When aqueous [Sb(C2H3O2)(OH)2(H2O)] (seesaw, singlet, ligand bound by 1 carboxyl O; ligand, in any protonation state: acetate) is calculated with ωB97M-V/SMD//B3LYP-D4 with no outer waters, the Sb partial atomic charge (IAO) is 1.62 e, the intrinsic atomic orbital charge on the acetate ligand is -0.64 e, the mean IAO partial charge on the OH ligands is -0.54 e, the q_IAO(H2O ligand) is 0.09 e and the maximum hydrogen IAO charge is 0.425 e. We ran ωB97M-V/SMD//B3LYP-D4 with no outer waters on [SbF(OH)4]2− in water (five-coordinate, distorted square pyramid, S = 0) and found that its Sb partial atomic charge (IAO) is 1.50 e, its IAO partial charge on coordinated F is -0.81 e, its mean IAO partial charge on the OH ligands is -0.67 e and its maximum hydrogen IAO charge is 0.372 e. When [SbCl3(OH)2]2− in water (five-coordinate, distorted square pyramid, S = 0) is calculated with ωB97M-V/SMD//B3LYP-D4 with no outer waters, the Sb partial atomic charge (IAO) is 1.40 e, the average intrinsic atomic orbital (IAO) charge per Cl ligand is -0.74 e, the mean IAO partial charge on the OH ligands is -0.58 e and the maximum hydrogen IAO charge is 0.380 e. We ran ωB97M-V/SMD//B3LYP-D4 with no outer waters on aqueous [SbCl2(OH)3]²⁻ (roughly square pyramidal, singlet) and found that its Sb partial atomic charge (IAO) is 1.50 e, its average intrinsic atomic orbital (IAO) charge per Cl ligand is -0.85 e, its mean IAO partial charge on the OH ligands is -0.60 e and its maximum hydrogen IAO charge is 0.376 e. We ran ωB97M-V/SMD//B3LYP-D4 with no outer waters on [Sb(C2H4NO2)(OH)2(H2O)](aq) (roughly square pyramidal, singlet, ligand bound by 1 amine N and 1 carboxyl O; ligand, in any protonation state: glycinate) and found that its Sb partial atomic charge (IAO) is 1.58 e, its intrinsic atomic orbital charge on the glycinate ligand is -0.51 e, its mean IAO partial charge on the OH ligands is -0.56 e, its q_IAO(H2O ligand) is 0.05 e and its maximum hydrogen IAO charge is 0.416 e. When [SbOF(OH)4]2− in water (octahedral, S = 0) is calculated with ωB97M-V/SMD//B3LYP-D4 with no outer waters, the Sb partial atomic charge (IAO) is 2.36 e, the IAO partial charge on coordinated F is -0.71 e, the mean IAO partial charge on the OH ligands is -0.59 e, the IAO charge q(O) of the oxo group is -1.27 e and the maximum hydrogen IAO charge is 0.388 e. We ran ωB97M-V/SMD//B3LYP-D4 with no outer waters on [SbF2(OH)(H2O)2](aq) (five-coordinate, distorted square pyramid, S = 0) and found that its Sb partial atomic charge (IAO) is 1.72 e, its average intrinsic atomic orbital (IAO) charge per F ligand is -0.68 e, its mean net charge per inner-sphere water molecule in the intrinsic atomic orbital basis is 0.08 e, its net charge of the coordinated OH group in the intrinsic atomic orbital basis is -0.53 e and its maximum hydrogen IAO charge is 0.423 e. We ran ωB97M-V/SMD//B3LYP-D4 with no outer waters on [SbOCl(OH)4]2− in water (octahedral, S = 0) and found that its Sb partial atomic charge (IAO) is 2.23 e, its IAO partial charge on coordinated Cl is -0.64 e, its IAO charge q(O) of the oxo group is -1.24 e, its mean IAO partial charge on the OH ligands is -0.59 e and its maximum hydrogen IAO charge is 0.386 e.